Computed values

| Crystal | Space group | Method | Remark | Ratio of bulk to shear moduli (K/G) | Longitudinal sound velocity vL [km s⁻¹] | Transverse speed of sound [km s⁻¹] | Average sound velocity [km s⁻¹] | θ_Debye [K] | Minimum lattice contribution to the thermal conductivity [W/(m·K)] |
|---|---|---|---|---|---|---|---|---|---|
| Ag3AsSe4 | P-43m, cubic | r2SCAN+rVV10 | - | 5.83 | 3.41 | 1.27 | 1.44 | 146 | 0.38 |
| Ni4Al | I4/m | r²SCAN | metallic, and in good metals electrons carry most of the heat | 2.33 | 6.30 | 3.29 | 3.68 | 494 | 1.5 |
| Mn5(HPO4)2(PO4)2·4H2O | C2/c | r2SCAN+U | - | 2.17 | 6.45 | 3.45 | 3.85 | 537 | 1.6 |
| MnCaC | P4/nmm, tetragonal | r2SCAN+rVV10 | metallic, and in good metals electrons carry most of the heat | 1.60 | 6.00 | 3.50 | 3.89 | 457 | 1.1 |
| Mg3Ga12Al | P4/mmm | r²SCAN | metallic, and in good metals electrons carry most of the heat | 3.93 | 3.83 | 1.67 | 1.88 | 215 | 0.59 |
| SnAgMg2 | P4/mmm, tetragonal | r²SCAN | metallic, and in good metals electrons carry most of the heat | 4.58 | 3.64 | 1.50 | 1.70 | 183 | 0.49 |
| Sn6Co4Zr | I-42m, tetragonal | r²SCAN | metallic, and in good metals electrons carry most of the heat | 2.23 | 4.71 | 2.49 | 2.79 | 315 | 0.78 |
| Ru3LaSi2 | P6/mmm, hexagonal | r²SCAN | metallic, and in good metals electrons carry most of the heat | 1.68 | 6.30 | 3.63 | 4.03 | 470 | 1.2 |
| Ni6GeTe2 | I4mm, tetragonal | r²SCAN | metallic, and in good metals electrons carry most of the heat | 2.67 | 4.60 | 2.30 | 2.58 | 316 | 0.87 |
| GaZn2Mg3Y3 | P-62m, hexagonal | r²SCAN | metallic, and in good metals electrons carry most of the heat | 1.99 | 4.76 | 2.62 | 2.92 | 307 | 0.69 |
| CaSnO2S | P4mm | r²SCAN | - | 2.04 | 6.07 | 3.30 | 3.68 | 426 | 1.1 |
| Sn2La4O | P2_1/m, monoclinic | r²SCAN | metallic, and in good metals electrons carry most of the heat | 2.13 | 3.53 | 1.90 | 2.12 | 202 | 0.42 |
| TbAu2In | Fm-3m | r²SCAN | metallic, and in good metals electrons carry most of the heat | 4.33 | 3.19 | 1.34 | 1.52 | 164 | 0.43 |
| Pt8Y2P | Amm2, orthorhombic | r²SCAN | metallic, and in good metals electrons carry most of the heat | 2.87 | 4.18 | 2.04 | 2.29 | 261 | 0.67 |
| Ho2ZnS2O14Te2 | P-1, triclinic | r²SCAN | - | 1.62 | 4.21 | 2.45 | 2.71 | 340 | 0.90 |
| Fe9Zr2Sc | R-3m, rhombohedral | r²SCAN | metallic, and in good metals electrons carry most of the heat | 1.85 | 5.90 | 3.31 | 3.68 | 451 | 1.2 |